formula & space group & functional & average volume per atom [Å^3/atom] \\
\hline
Mg$_{14}$ZrAl & Amm2 & DFT-r2SCAN & 21.9 \\
TiCo2Au & P4/mmm & DFT-r2SCAN & 13.2 \\